Calculated properties

* substrate-free ZrO2 film 7 cation layers thick, cut parallel to the (100) plane of the monoclinic P21/c crystal, uncovered surfaces: r2SCAN+rVV10 (remark: not checked against measurements) spacing between cation layers 1 and 2 (counted from the face with the higher vacuum level) 2.215 Å, spacing between cation layers 2 and 3 (counted from the face with the higher vacuum level) 2.809 Å, spacing between cation layers 3 and 4 (counted from the face with the higher vacuum level) 2.258 Å, spacing between cation layers 4 and 5 (counted from the face with the higher vacuum level) 2.802 Å, spacing between cation layers 5 and 6 (counted from the face with the higher vacuum level) 2.232 Å, spacing between cation layers 6 and 7 (counted from the face with the higher vacuum level) 2.755 Å
* unsupported 6-cation-layer HfO2 (100) slab cleaved from the centrosymmetric orthorhombic Pbcn phase, indices w.r.t. 4.9×5.7×5.2 Å cell, O swapped for 2 F on both sides, 1× per side per 30 Å²: r2SCAN+rVV10 (remark: not checked against measurements) spacing between cation layers 1 and 2 (counted from the surface, mean of both faces) 2.454 Å, spacing between cation layers 2 and 3 (counted from the surface, mean of both faces) 2.452 Å, spacing between cation layers 3 and 4 (counted from the surface, mean of both faces) 2.448 Å
* a free-standing (101) film of 6 cation layers cut from rutile (P42/mnm) TiO2, 2×1 cell, with 2 HF taken up on each face per 50 Å² cell: r2SCAN+rVV10 (remark: not checked against measurements) spacing between cation layers 1 and 2 (counted from the surface, mean of both faces) 2.448 Å, spacing between cation layers 2 and 3 (counted from the surface, mean of both faces) 2.526 Å, spacing between cation layers 3 and 4 (counted from the surface, mean of both faces) 2.447 Å
* a free-standing (010) film of 2 cation layers cut from antipolar orthorhombic (Pbca) Hf0.5Zr0.5O2, indexed on a 10.0 × 5.2 × 5.1 Å cell, Hf and Zr in alternate planes, bare: r2SCAN+rVV10 (remark: not checked against measurements; the film left that phase as it relaxed, and what it became depends on the search) spacing between cation layers 1 and 2 (counted from the face with the higher vacuum level) 2.317 Å
* free-standing (100) film of 2 cation layers cut from body-centred tetragonal (P42/mnm) ZnO, hkl relative to a 5.5 Å × 5.5 Å × 3.3 Å cell, unpassivated: r2SCAN+rVV10 (remark: not checked against measurements) spacing between cation layers 1 and 2 (counted from the surface, mean of both faces) 2.447 Å
* unsupported (010) thin film of β-phase (C2/m) Ga2O3 with a thickness of 10 cation layers, indices for (a, b, c) = (12.2, 3.0, 5.8) Å, 7 HF(ads) per 69 Å² on each side: r2SCAN+rVV10 (remark: not checked against measurements) spacing between cation layers 1 and 2 (counted from the surface, mean of both faces) 1.654 Å, spacing between cation layers 2 and 3 (counted from the surface, mean of both faces) 1.454 Å, spacing between cation layers 3 and 4 (counted from the surface, mean of both faces) 1.565 Å, spacing between cation layers 4 and 5 (counted from the surface, mean of both faces) 1.488 Å, spacing between cation layers 5 and 6 (counted from the surface, mean of both faces) 1.547 Å
* freestanding GaN thin film with (0001) orientation and 10 cation layers derived from the wurtzite structure (P63mc), uncovered surfaces: r2SCAN+rVV10 (remark: not checked against measurements; the relaxation didn't fully converge) spacing between cation layers 1 and 2 (counted from the polarization's positive face) 2.639 Å, spacing between cation layers 2 and 3 (counted from the polarization's positive face) 2.592 Å, spacing between cation layers 3 and 4 (counted from the polarization's positive face) 2.589 Å, spacing between cation layers 4 and 5 (counted from the polarization's positive face) 2.587 Å, spacing between cation layers 5 and 6 (counted from the polarization's positive face) 2.586 Å, spacing between cation layers 6 and 7 (counted from the polarization's positive face) 2.584 Å
* 3-cation-layer α-Al2O3(01-12) slab (corundum, R-3c) in vacuum, hkl relative to a 4.8 Å × 4.8 Å × 13.0 Å cell, unpassivated: r2SCAN+rVV10 (remark: not checked against measurements) spacing between cation layers 1 and 2 (counted from the face with the higher vacuum level) 1.941 Å, spacing between cation layers 2 and 3 (counted from the face with the higher vacuum level) 1.283 Å
* a free-standing (110) film of 7 cation layers cut from cubic (fluorite, Fm-3m) CeO2, bare: r2SCAN+rVV10 (remark: not checked against measurements) spacing between cation layers 1 and 2 (counted from the surface, mean of both faces) 1.667 Å, spacing between cation layers 2 and 3 (counted from the surface, mean of both faces) 2.037 Å, spacing between cation layers 3 and 4 (counted from the surface, mean of both faces) 1.891 Å
* free-standing (0001) film of 9 cation layers cut from layered hexagonal (P63/mmc) AlN, hkl relative to a 3.3 Å × 3.3 Å × 4.1 Å cell, unpassivated: r2SCAN+rVV10 (remark: not checked against measurements) spacing between cation layers 1 and 2 (counted from the surface, mean of both faces) 2.002 Å, spacing between cation layers 2 and 3 (counted from the surface, mean of both faces) 2.073 Å, spacing between cation layers 3 and 4 (counted from the surface, mean of both faces) 2.060 Å, spacing between cation layers 4 and 5 (counted from the surface, mean of both faces) 2.061 Å